Calculated properties

[DFT-r2SCAN] Al, for T = 600 K: wavenumber below which vibrational modes carry 50% of the heat current = 195 1/cm, wavenumber below which vibrational modes carry 90% of the heat current = 267 1/cm
[r²SCAN + SOC] MgMo3S4 (P-1) (remark: The undoped crystal's own electrons and holes change the coefficient by 10 μV/K or more up to 10¹⁸ per cm³ at 900 K, and the second set's often at heavier doping and lower temperature too. Those values hang on the gap, and on giving electrons and holes the same relaxation time. r2SCAN usually makes a gap too narrow. HSE06 gives these bands a gap of 1.89 eV): largest principal value of the undoped σ/τ tensor at 900 K = 0.0046 ×10¹⁸ per Ω m s, σ/τ (no doping, second principal direction, T = 900 K) = 0.0040 ×10¹⁸ per Ω m s, relaxation-time-normalized conductivity at 900 K (undoped, third-highest principal value) = 0.0027 ×10¹⁸ per Ω m s